Calculated properties

gaseous methoxo(methyl)bis(methylcyclopentadienyl)zirconium (Zr(MeCp)2Me(OMe)), C atom (bonded to 3 H and Zr), isolated molecule
functional: PBEsol ΔSCF on r²SCAN+rVV10 geometries
remark: its lab check passed, but lacked some of these elements
vacuum-referenced C 1s core-level binding energy calibrated against one experimental peak: 288.26 eV
carbon 1s core-electron binding energy shift (ΔCEBE) from C bonded to 4 H in gaseous CH4: -2.58 eV

amorphous InGaZnO_x (In/Ga/Zn molar ratio 5/1/3), In atom (bonded to 6 O at 2.11 to 2.35 Å) (the 2nd highest in coupling of 3 such), quenched, defect-free, sample ID 1
functional: r2SCAN meta-GGA
remark: such values missed their lab check, which had only other elements; a learned potential made the glass
indium-115 quadrupolar coupling C_Q: 132 MHz
η (EFG): 0.51

GaN (wurtzite), Li content 12.5% and Hf content 25% of cation sites, zero pressure, one Ga30Hf12Li6N48 SQS
functional: r²SCAN+rVV10
effective number of nearest neighbors of Ga: 3.9
mean bond distance of Ga to its bonded neighbours: 1.956 angstrom
effective number of nearest neighbors of Li: 3.8
mean bond distance of Li to its bonded neighbours: 2.082 angstrom
effective number of nearest neighbors of Hf: 4.0
mean bond distance of Hf to its bonded neighbours: 2.044 angstrom

amorphous Si3N4 film surface with NH2 and NH site densities of 4.3 and 4.3 nm⁻², respectively, reaction [C2F3O2]* + Ru(tmm)(CO)3 → [C2F3O2]Ru(tmm)(CO)2* + CO (Ru(tmm)(CO)3 = tricarbonyl(trimethylenemethane)ruthenium) at a full inhibitor layer of CF3COOH (bound by CF3COOH + NH2* → C2O2F3* + NH3; 3.4 per nm²), supercell area 1.16 nm², p_gas = 10 Pa
functional: transition-state theory on rev-vdW-DF2//r²SCAN+rVV10
remark: not checked against measurements; an unconfirmed saddle; its edge-sharing tetrahedra may be unusually reactive; one patch of a glass that a learned potential made; the slab has a lower form; with estimated vibrations
activation energy of the reaction from the adsorbed state, from the local Arrhenius slope at 250 °C: 1.77 eV
log10 of the surface reaction rate constant relative to the adsorbed state, k in s⁻¹, T = 250 °C: -3.6
log10 of the backward rate constant (s⁻¹) at 250 °C: 11.2
log10 of the reactive sticking probability at 250 °C: -18.2

adsorbate-free Mo(110) surface, ordered monolayer of the amine C8H19N (R-NH2 → RNH2*, R = octyl)
functional: rev-vdW-DF2
remark: this kind of calculation missed its lab check
energetically most favorable coverage on a per-molecule basis (out of 3.58, 4.09 and 4.77): 3.58 molecules/nm²

a-InGaZnO4 (low density, 4.75 g/cc), O atom (bonded to 1 In, 1 Ga and 1 Zn at 1.81 to 2.13 Å), quenched, defect-free, sample ID 8
functional: HSE06 on r²SCAN geometries
remark: such values missed their lab check; a learned potential made the glass
¹⁷O QCC (C_Q): 5.92 MHz

silicon (100) surface in the 2×1 reconstruction with one hydrogen atom at each end of every dimer, etch step (*O)2(*SiH)SiH + H2O2(g) → (*O)(*SiH)SiH(OH) + *OOH (H2O2 breaking the Si-O back bond; O inserted in two of its back bonds), cell area 1.18 nm²
functional: r²SCAN+rVV10
remark: not checked against measurements
reaction energy from separated reactants to product: -0.39 eV

gaseous WI6, name: tungsten hexaiodide
functional: ωB97M-V//ωB97X-D3(BJ)
remark: not checked against measurements; far from the other functionals; the neutral has a lower form
IE_ad (rearranged cation structure): 7.05 eV
AEA: 4.68 eV